Simulation summary

Calculations on wurtzite SiC with r2SCAN yield a cell parameter a of 3.074 Å, a unit-cell parameter c of 5.047 Å, a calculated density of 3.223 g cm⁻³, a mean NN distance of 1.882 Å and a minimum nearest-neighbour distance for Si of 1.882 Å. Experimentally, it has a = 3.076, c = 5.048 Å (2H) and a density of 3.2 g/cm³ (2H wurtzite, single crystal, X-ray density, X-ray diffraction).
With PBEsol, we obtain for Al1 As1 (at a pressure of 1 GPa) a cell parameter a of 5.656 Å, a calculated density of 3.741 g cm⁻³, a mean NN distance of 2.449 Å, a shortest bond length from As to its first coordination sphere of 2.449 Å, a largest As–ligand distance in the first coordination shell of 2.449 Å and a relative volume change of -1.333 %. In the lab, Al1 As1 (zincblende, F-43m) at ambient pressure shows a = 5.661 Å (298 K) and a density of 3.7 g/cm³ (298 K).
Calculations on half-Heusler LiZnN with PBEsol yield a cell parameter a of 4.847 Å, a calculated density of 5.036 g cm⁻³, a mean NN distance of 2.099 Å, a shortest bond length from Li to its first coordination sphere of 2.099 Å and a largest Li–ligand distance in the first coordination shell of 2.099 Å. As measured, LiZnN (F-43m) has a = 4.877 Å (fluorite type) and a density of 4.61 g/cm³ (antifluorite type).
Calculations on C2 Si1 Zr1 in R3m (at a pressure of 5 GPa) with r2SCAN yield a cell parameter a of 3.273 Å, a unit-cell parameter c of 16.78 Å, a calculated density of 4.586 g cm⁻³, a mean NN distance of 1.956 Å, a shortest bond length from Si to its first coordination sphere of 1.875 Å and a largest Si–ligand distance in the first coordination shell of 1.971 Å.